Simulation summary

* PtSrBa2 in No. 52: r2SCAN meta-GGA barium electric field gradient (V_zz) 4.97 ×10²¹ V/m², EFG asymmetry parameter η at the Ba site 0.31, Ba NQCC (absolute value) 28.3 MHz, highest NQR transition frequency for Ba 14.4 MHz, strontium electric field gradient (V_zz) -5.98 ×10²¹ V/m², EFG asymmetry parameter η at the Sr site 0.21
* ZnAg2Br4 in No. 121: r2SCAN+rVV10 silver electric field gradient (V_zz) -2.39 ×10²¹ V/m², EFG asymmetry parameter η at the Ag site 0.00, zinc electric field gradient (V_zz) 1.48 ×10²¹ V/m², EFG asymmetry parameter η at the Zn site 0.00, Zn NQCC (absolute value) 4.36 MHz, highest NQR transition frequency for Zn 1.31 MHz
* Sc5AgAu4 in P4/mmm: r2SCAN meta-GGA silver electric field gradient (V_zz) 2.25 ×10²¹ V/m², EFG asymmetry parameter η at the Ag site 0.00
* RuY2B6 in No. 55: r2SCAN meta-GGA ruthenium electric field gradient (V_zz) -3.09 ×10²¹ V/m², EFG asymmetry parameter η at the Ru site 0.27, Ru NQCC (absolute value) 34.3 MHz, highest NQR transition frequency for Ru 10.2 MHz
* PaErN2Se in No. 107: r2SCAN meta-GGA selenium electric field gradient (V_zz) -3.60 ×10²¹ V/m², EFG asymmetry parameter η at the Se site 0.00
* FeLi3Na2O4 in No. 58: r2SCAN+U iron electric field gradient (V_zz) 3.40 ×10²¹ V/m², EFG asymmetry parameter η at the Fe site 0.98
* NpNaFr2Cl6 in No. 225: r2SCAN+U chlorine electric field gradient (V_zz) 2.87 ×10²¹ V/m², EFG asymmetry parameter η at the Cl site 0.07, Cl NQCC (absolute value) 5.67 MHz, highest NQR transition frequency for Cl 2.84 MHz
* C7H5AgN4 in No. 14: r2SCAN+rVV10 silver electric field gradient (V_zz) 15.3 ×10²¹ V/m², EFG asymmetry parameter η at the Ag site 0.37
* RuTlBrCl6 in No. 1: r2SCAN+rVV10 bromine electric field gradient (V_zz) 117 ×10²¹ V/m², EFG asymmetry parameter η at the Br site 0.10, Br NQCC (absolute value) 870 MHz, highest NQR transition frequency for Br 436 MHz
* Ti2Ga2O7 in No. 14: r2SCAN meta-GGA gallium electric field gradient (V_zz) -3.34 ×10²¹ V/m², EFG asymmetry parameter η at the Ga site 0.72, Ga NQCC (absolute value) 13.8 MHz, highest NQR transition frequency for Ga 7.48 MHz, titanium electric field gradient (V_zz) 4.66 ×10²¹ V/m², EFG asymmetry parameter η at the Ti site 0.31
* GaLa5Se8 in No. 82: r2SCAN+rVV10 gallium electric field gradient (V_zz) 2.48 ×10²¹ V/m², EFG asymmetry parameter η at the Ga site 0.00, Ga NQCC (absolute value) 10.3 MHz, highest NQR transition frequency for Ga 5.14 MHz
* Al2Au8Y in No. 12: r2SCAN meta-GGA yttrium electric field gradient (V_zz) -4.05 ×10²¹ V/m², EFG asymmetry parameter η at the Y site 0.09, aluminum electric field gradient (V_zz) -1.13 ×10²¹ V/m², EFG asymmetry parameter η at the Al site 0.80, Al NQCC (absolute value) 4.01 MHz, highest NQR transition frequency for Al 1.10 MHz
* CuSrTe2Se4 in No. 121: r2SCAN+rVV10 strontium electric field gradient (V_zz) -2.49 ×10²¹ V/m², EFG asymmetry parameter η at the Sr site 0.00, Sr NQCC (absolute value) 18.4 MHz, highest NQR transition frequency for Sr 3.07 MHz, copper electric field gradient (V_zz) -1.00 ×10²¹ V/m², EFG asymmetry parameter η at the Cu site 0.00
* Cu4LaSr in No. 47: r2SCAN meta-GGA strontium electric field gradient (V_zz) -1.28 ×10²¹ V/m², EFG asymmetry parameter η at the Sr site 0.20, Sr NQCC (absolute value) 9.46 MHz, highest NQR transition frequency for Sr 1.57 MHz, lanthanum electric field gradient (V_zz) -4.50 ×10²¹ V/m², EFG asymmetry parameter η at the La site 0.03
* Ba2NiPo3O12 in R-3m: r2SCAN meta-GGA barium electric field gradient (V_zz) -1.21 ×10²¹ V/m², EFG asymmetry parameter η at the Ba site 0.73, Ba NQCC (absolute value) 6.92 MHz, highest NQR transition frequency for Ba 3.75 MHz, nickel electric field gradient (V_zz) -2.10 ×10²¹ V/m², EFG asymmetry parameter η at the Ni site 0.39
* Pd3Rh3Sc2 in No. 47: r2SCAN meta-GGA scandium electric field gradient (V_zz) 0.35 ×10²¹ V/m², EFG asymmetry parameter η at the Sc site 0.73, Sc NQCC (absolute value) 1.87 MHz, highest NQR transition frequency for Sc 0.379 MHz
* BiAuSb in No. 5: r2SCAN+rVV10 bismuth electric field gradient (V_zz) 20.9 ×10²¹ V/m², EFG asymmetry parameter η at the Bi site 0.38, Bi NQCC (absolute value) 214 MHz, highest NQR transition frequency for Bi 35.2 MHz, antimony electric field gradient (V_zz) -4.96 ×10²¹ V/m², EFG asymmetry parameter η at the Sb site 0.75
* Ti2VSe4 in C2/m: r2SCAN meta-GGA titanium electric field gradient (V_zz) 3.32 ×10²¹ V/m², EFG asymmetry parameter η at the Ti site 0.98, Ti NQCC (absolute value) 19.8 MHz, highest NQR transition frequency for Ti 3.81 MHz, vanadium electric field gradient (V_zz) -0.56 ×10²¹ V/m², EFG asymmetry parameter η at the V site 0.21
* SnAuAg2Se4 in No. 121: r2SCAN+rVV10 silver electric field gradient (V_zz) -2.56 ×10²¹ V/m², EFG asymmetry parameter η at the Ag site 0.00, tin electric field gradient (V_zz) -0.17 ×10²¹ V/m², EFG asymmetry parameter η at the Sn site 0.00, selenium electric field gradient (V_zz) 22.7 ×10²¹ V/m², EFG asymmetry parameter η at the Se site 0.50
* CsNaPbCl6 in P312: r2SCAN+rVV10 cesium electric field gradient (V_zz) -5.06 ×10²¹ V/m², EFG asymmetry parameter η at the Cs site 0.00, Cs NQCC (absolute value) 0.419 MHz, highest NQR transition frequency for Cs 0.090 MHz, sodium electric field gradient (V_zz) 0.23 ×10²¹ V/m², EFG asymmetry parameter η at the Na site 0.00
* ZnRhSrSi2 in No. 119: r2SCAN meta-GGA strontium electric field gradient (V_zz) -0.26 ×10²¹ V/m², EFG asymmetry parameter η at the Sr site 0.00, Sr NQCC (absolute value) 1.90 MHz, highest NQR transition frequency for Sr 0.317 MHz, rhodium electric field gradient (V_zz) -1.44 ×10²¹ V/m², EFG asymmetry parameter η at the Rh site 0.00
* Ti2HfC in No. 65: r2SCAN meta-GGA hafnium electric field gradient (V_zz) -26.0 ×10²¹ V/m², EFG asymmetry parameter η at the Hf site 0.27, Hf NQCC (absolute value) 2117 MHz, highest NQR transition frequency for Hf 450 MHz, titanium electric field gradient (V_zz) 6.93 ×10²¹ V/m², EFG asymmetry parameter η at the Ti site 0.29
* NiBaTeO6 in No. 149: r2SCAN+U barium electric field gradient (V_zz) -18.7 ×10²¹ V/m², EFG asymmetry parameter η at the Ba site 0.00, Ba NQCC (absolute value) 107 MHz, highest NQR transition frequency for Ba 53.3 MHz, nickel electric field gradient (V_zz) 1.75 ×10²¹ V/m², EFG asymmetry parameter η at the Ni site 0.00
* Sn4AuRh in No. 55: r2SCAN meta-GGA rhodium electric field gradient (V_zz) -6.07 ×10²¹ V/m², EFG asymmetry parameter η at the Rh site 0.44